crystal, space group, case, theory, remark, result
amorphous SiO2 with 4.1 OH per nm², -, "reaction [C2H3O2]* + HfCpCl3 → Cl* + [C2H3O2]Hf(C5H5)Cl2 (HfCpCl3 = trichloro(cyclopentadienyl)hafnium) at a full inhibitor layer of acetic acid (bound by AcOH + OH* → C2H3O2* + H2O; 3.4 per nm²), 1.45 nm² cell", r2SCAN+rVV10, not checked against measurements; an unconfirmed saddle; one patch of a glass that a learned potential made; the slab has a lower form, energy of the transition state with respect to the separated reactants 0.16 eV; energy barrier with respect to the adsorbed state 1.08 eV
"initially bare Ru(0001), after adsorbing 15.9 Cl per nm²", -, 0.76 nm² cell, r2SCAN+rVV10, "a rebuilt layer, which a real surface needn't reach", "mean atoms-in-molecules (AIM) charge by Bader partitioning for added Cl with Ru coordination number 1 -0.37 e; d(Cl-Ru), mean for added Cl bonded to 1 Ru 2.258 Å"
"hydroxylated (111) surface of bixbyite In₂O₃ with 3.4 bridging OH groups per nm², following adsorption of 4.5 HF per nm²", -, in-plane supercell area: 1.78 nm2, r2SCAN+rVV10, "a rebuilt layer, which a real surface needn't reach; from a provisional projection", "back-bond strength as mean ICOHP before modification, In–O bonds that stay intact at surface In bonding to 1 added F -3.65 eV; average In-O back-bond ICOHP after surface modification (unbroken bonds, surface In with 1 added F) -3.51 eV"
rutile TiO2, P42/mnm, Au on Ti's site, HSE, "spin-orbit coupling matters here, and is left out; less sure for a partly filled d or f shell; the host's gap is unsure", trap level Et − Ev (+/-) 1.62 eV; trap depth Ec − Et (+/-) 1.79 eV; trap level Et − Ev (-/2-) 2.31 eV; trap depth Ec − Et (-/2-) 1.10 eV; trap level Et − Ev (2-/3-) 2.56 eV; trap depth Ec − Et (2-/3-) 0.85 eV
a single Ir adatom on Ir(111) with Ge in a quarter of its top layer, -, -, r2SCAN+rVV10, "this method missed its lab check on metal adatoms; the added element's arrangement is assumed; one such structure, met by chance", E_ads (free-atom reference) after it has entered or rearranged the surface -7.870 eV
the product complex of the gas-phase silylation Ir(MeCp)(chd) + SiH4 → Ir(SiH3)(chd) + MeCpH, -, "singlet; MeCpH: 1-methylcyclopentadiene, chd: 1,3-cyclohexadiene", ωB97X-D3(BJ), -, length of the Ir–C bond that is cleaved in the reaction 2.15 Å; Mayer bond order for the iridium–carbon bond that undergoes cleavage in the reaction 2.15; length of the H–Si bond that is cleaved in the reaction 2.58 Å; Mayer bond order for the hydrogen–silicon bond that undergoes cleavage in the reaction 0.00; Ir–Si distance (bond formed in the reaction) 2.38 Å; bond order (Mayer) of the Ir–Si bond formed on going from reactants to products 0.85
gas-phase dissociative ionization e⁻ + Te(OH)(OEt) → Te(OH) + OEt⁺ (rearranged) + 2 e⁻, -, -, PBE0-D3(BJ)//ωB97X-D3(BJ), not checked against measurements, reaction threshold energy from thermochemistry at 0 K 8.61 eV
perovskite-type SrTiO₃ in which gallium replaces 1 of the titanium atoms and fluorine replaces 1 of the oxygen atoms in 8 formula units, -, "most stable of the arrangements considered, mechanically free, symmetry Pm, pseudocubic a, b, c from shortest to longest", PBEsol on r2SCAN+rVV10 geometries, not checked against measurements; its symmetry isn't settled, average strontium Born charge along a 2.51 e; mean strontium dynamical effective charge along the b axis 2.55 e; average c-axis Born charge of strontium 2.59 e; average titanium Born charge along a 6.94 e; mean titanium dynamical effective charge along the b axis 6.95 e; average c-axis Born charge of titanium 6.47 e
the gas-phase dissociative ionization e⁻ + Mo(CO)(NO) → Mo(CO) + NO⁺ + 2 e⁻, -, -, CCSD(T)//ωB97X-D3(BJ), not checked against measurements; some of this molecule's thresholds have a large triples correction; a ground state's spin is unsure; spin-contaminated, reaction threshold energy from thermochemistry at 0 K 12.26 eV
"amorphous multicomponent oxide with In, Ga and Zn cations in a mole ratio of 1:3:2", -, "O atom (neighbours Ga at 1.83 Å (which has 4 O), Ga at 1.87 Å (4 O), Zn at 2.02 Å (4 O); 1.45 Å from the defect) at an O vacancy (charge +1; the missing O was bonded to 2 Ga and 1 Zn; nearest metals Ga at 1.6 Å, Zn at 1.9 Å, Ga at 2.5 Å, Ga at 3.0 Å and In at 3.5 Å)", r²SCAN, not checked against measurements; a learned potential made the glass; it may ionize in a larger cell; this form is never the stable one in HSE06, Fermi contact coupling A_iso of ¹⁷O -110 MHz; ¹⁷O hyperfine principal value (smallest in magnitude) -102 MHz; oxygen-17 principal hyperfine parameter A of intermediate magnitude -102 MHz; largest-magnitude principal component of the oxygen-17 hyperfine interaction -126 MHz
Al₂O₃ glass, -, "reaction Al-O + CH3OH → Al-OCH3 + H-O of one molecule with one Al-O bond, one representative bond of length 1.81 Å between the attacked Al (bound to 4 O) and the departing O (bound to 4 Al, at 105°, 106° and 109° to the bond)", transition-state theory on r2SCAN+rVV10, not checked against measurements; a learned potential made the glass; other bonds change too; may be several orders of magnitude too high; the search is unsure in glasses with a metal; includes a lasting rearrangement of the glass; a higher saddle may lie on the way; no tunnelling or back reaction, reaction rate per bond at 25 °C in equilibrium with a gas reservoir at 1 bar (log10 of the value in s⁻¹) -84.3
aqueous cleavage of the Si-O bond of Si(OSiH3)2(SiH3)-OSiH3 (a cluster model of silicon's native oxide) by acid hydrolysis with H3O⁺, -, "adduct-free direct alternative to the lowest reaction path identified, at 1 M etchant with 3 more explicit waters", PBE0-D3(BJ)/SMD//B3LYP-D4, "this method missed its lab check; probably too high, as the hydronium must stay beside the bond", Gibbs free energy barrier at 25 °C (largest rise from the reactants or any preceding minimum) 103.7 kJ mol⁻¹
reaction TaFCl₃(g) + e⁻ → TaCl₃⁻(g) + F(g), -, -, PBE0-D3(BJ)//ωB97X-D3(BJ), not checked against measurements; a ground state's spin is unsure, reaction threshold energy from thermochemistry at 0 K 4.40 eV
reaction Sc(acac)3* + H* → Sc(acac)2* + Hacac* on Al/Sc-terminated Al3Sc(111), -, "Hacac: acetylacetone (enol), acac: acetylacetonate", rev-vdW-DF2, DFT didn't follow the whole path, "Sc–O distance in the transition state, breaking bond 2.33 Å; O-H separation at the saddle point for the nascent bond 1.24 Å; imaginary frequency of the transition state (magnitude, rigid slab) 1156 cm⁻¹; net charge on the adsorbate at the saddle point (Bader partitioning) -3.15 e; zero-point energy contribution to the forward activation barrier -0.07 eV"
"clean Si(001)-2×1, strained by +1.5% in its plane", -, "reaction Sb (second layer) + Si (top layer) → Sb (top layer) + Si (second layer) (direct exchange between the top two layers; the two bonded atoms swap places directly, with no adatom or vacancy to help), 2.44 nm² cell", r2SCAN+rVV10, not checked against measurements; a bare dimer is flat rather than buckled in some state; on this stretched face a flat dimer may be lower, "reaction energy, E(products) − E(reactants) -1.10 eV"
cleavage of adsorbed CCCCC into CCCC* and C* at the PtSi(011) surface terminated by Si atoms (Miller indices for b < a < c), -, -, rev-vdW-DF2, a much lower path may exist, "stretched C–C distance of the dissociating bond in the transition state 1.95 Å; imaginary frequency of the transition state (magnitude, rigid slab) 381 cm⁻¹; net charge on the adsorbate at the saddle point (Bader partitioning) -2.86 e; zero-point energy contribution to the forward activation barrier -0.07 eV"
the gas-phase dissociative ionization e⁻ + Ga(EtCp)Me2 → GaMe2⁺ + EtCp + 2 e⁻, -, -, r2SCAN-D4//ωB97X-D3(BJ), not checked against measurements, reaction threshold energy from thermochemistry at 0 K 8.77 eV
surface reaction AlH₂I* → AlH₂* + I* on the Al-terminated γ-TiAl(110) surface, -, -, harmonic transition-state theory on r2SCAN+rVV10//rev-vdW-DF2, the same calculation in rev-vdW-DF2 missed its lab check on barriers; the slab's lower magnetic state isn't used, "log₁₀(k_−1/s⁻¹), reverse step, per site with θ = 1 for each reacting adsorbate, T = 300 °C 11.8; log10 of the fraction of gas-phase collisions with the surface that lead to reaction at 300 °C 0.0"
the gas-phase reaction CoCl2(AsH3) → CoCl2 + AsH3, -, -, a collision-limit estimate on r2SCAN-D4//PBE0-D3(BJ), not checked against measurements, log10 of an upper bound on the high-pressure rate constant in s⁻¹ at 200 °C 9.9; log10 of an upper bound on the high-pressure rate constant in s⁻¹ at 300 °C 10.9; log10 of an upper bound on the high-pressure rate constant in s⁻¹ at 400 °C 11.6
the gas-phase dissociative ionization e⁻ + GePhCl3 → GeCl3⁺ + Ph + 2 e⁻, -, -, ωB97M-V//ωB97X-D3(BJ), not checked against measurements, reaction threshold energy from thermochemistry at 0 K 12.22 eV
amorphous In-Ga-Zn oxide (In:Ga:Zn = 2:2:1), -, "O atom (bonded to 1 In and 2 Ga; 3.74 Å from the defect) at interstitial H (charge -1; as H on metal; nearest metals Ga at 1.8 Å, In at 1.9 Å, Ga at 2.8 Å, In at 3.1 Å and In at 3.3 Å)", LAK on r2SCAN geometries, such values missed their lab check; a learned potential made the glass; usually not the lowest form at this charge, NQCC C_Q for ¹⁷O 5.23 MHz
clean (110) surface of tungsten, -, "reaction [CH3O3S]* + HfCp(NMe2)3 → NMe2* + [CH3O3S]Hf(C5H5)(NMe2)2* (HfCp(NMe2)3 = (cyclopentadienyl)tris(dimethylamido)hafnium) at a full inhibitor layer of methanesulfonic acid (bound by MeSO3H → CH3SO3* + ½ H2; 6.1 per nm²), less one molecule per cell,, lateral cell area 1.48 nm², under 10 Pa of gas", transition-state theory on rev-vdW-DF2//r2SCAN+rVV10, "not checked against measurements; a lower path may exist; from a constrained structure, not a true saddle; with estimated vibrations", "log10 of the surface reaction rate constant relative to the adsorbed state, k in s⁻¹, T = 250 °C -47.5"
transition state of the gas-phase reaction HfCpCl3 + Si(OCH3)(OSiH3)3 → Hf(CH3O)Cl3 + Si(OSiH3)3(cyclo[CHCHCHCHCH]), -, singlet path; second reactant: a molecular model of a methoxy group; surface modeled: silica, ωB97X-D3(BJ), "another of the model's groups binds in the highest saddle, which may lie too low", r_Hf–C (breaking bond) 2.57 Å; Mayer bond order (MBO) of the Hf–C bond being broken 0.97; r_Si–O (breaking bond) 1.75 Å; Mayer bond order (MBO) of the Si–O bond being broken 0.85; Hf-O distance (forming bond) 2.25 Å; Mayer bond order between the bond-forming Hf and O atoms 0.41
amorphous In-Ga oxide (In:Ga = 1:2), -, "Ga atom (bonded to 4 O; to 5 O without the defect; 3.67 Å from the defect) at an O vacancy holding two H (charge +2; as one H on metal and a hydroxyl; the missing O was bonded to 4 Ga; nearest metals Ga at 1.8 Å, Ga at 2.0 Å, Ga at 2.2 Å, Ga at 2.2 Å and Ga at 3.3 Å)", LAK on r2SCAN geometries, such values missed their lab check; a learned potential made the glass, ⁷¹Ga quadrupole coupling C_Q (eQV_zz/h) -11.2 MHz
m-HfO₂(-111) fluorinated to 18.3 F per nm², -, "ligand transfer F* + TiCl4 → Cl* + TiFCl3, which hands Cl to a top Hf atom (originally bonded to 5 F and 3 O; already with 1 Cl in place of as many F), in-plane supercell area: 1.31 nm2", ωB97M-V//r2SCAN+rVV10, "not checked against measurements; the ligand ends on another atom; the starting surface has a lower form; the surface is metastable, as it has a lower form", energy of the separated products relative to the separated reactants 0.07 eV; product desorption energy 0.43 eV
AlMe2Cl adsorbed on β-Si3N4(0001) with 6.0 OH and 6.0 NH per nm², -, "molecular adsorbate, areal density 0.67 nm⁻²", HSE06-D3//r2SCAN+rVV10, "not checked against measurements; counts from the monomer, though the vapour can be largely dimers; the surface is metastable, as it has a lower form; a bond of the surface opens", "electronic adsorption energy ΔE_ads, exothermic negative -1.65 eV"
gas-phase reaction Rh(acnac)3 + NH3 → Rh(NH2)(acnac)2 + Hacnac, -, acnac: 4-methylamino-3-penten-2-onato, r2SCAN-D4//PBE0-D3(BJ), not checked against measurements; the saddle lies below the separated products; the barrier from the reactants' complex may be much higher, one-step barrier height in enthalpy at 298 K with respect to the free reactants 45.9 kJ mol⁻¹
"Ge(100)-(2×1), with one OH and one H on each dimer, and every OH on the same side of the row", -, "band of the Ge-O stretch of OH bonded to Ge (one mode per cell) at the reacting site after the step O-H* + Hf(NEtMe)4 → O-Hf(NEtMe)3* + HNEtMe, 1.3 nm² cell", GGA-PBEsol, not checked against measurements; the product may have lower forms, IR intensity per cell with the field normal to the surface 11 km/mol
the aqueous cleavage of the Ga-N bond of Ga(OH)2(H2O)-NHGa(OH)2(H2O) (a cluster model of GaN) by two HF, -, "3 further explicit waters, etchant at 1 mol/L, its parts already together, a path on which the metal first binds the new group", r2SCAN-D4/SMD//B3LYP-D4, "this method missed its lab check; the change with temperature is unreliable; rough, as its top isn't a saddle; the metal has fewer neighbors than in many solids, so may react far more easily than its film; the metal may hold too few waters; ωB97M-V's barriers on metals are below measured ones; forms with a further bridge, which can be much lower, were left out", "log₁₀(k_TST/s⁻¹) per bond (80 °C, [preassociated etchant] = 1 M) 2.8"
"Cl2 adsorbed on Si(100)-(2×1), with one H on each dimer atom", -, "coverage 0.85 per nm², reacted: split into 2 × Cl (on Si), 1 Cl-Cl bond opened", r2SCAN+rVV10, not checked against measurements; other products may be lower, "energy of reactive adsorption from the gas phase, negative for exothermic adsorption -3.66 eV"
bond scission of adsorbed N(CH₃)₂ that gives CH₃NCH₂* and H* on molybdenum (111), -, -, harmonic transition-state theory on RPBE//rev-vdW-DF2, -, "lg(k_fwd/s⁻¹) at 200 °C 6.9; lg(k_fwd/s⁻¹) at 300 °C 7.9; lg(k_fwd/s⁻¹) at 400 °C 8.6; log₁₀(k_−1/s⁻¹), reverse step, per site with θ = 1 for each reacting adsorbate, T = 300 °C 4.8"
"dissociative (e,2e) reaction of gas-phase MoHCl₄ leading to neutral MoCl₄ and the H⁺ ion", -, -, r2SCAN-D4//ωB97X-D3(BJ), not checked against measurements, reaction threshold energy from thermochemistry at 0 K 14.97 eV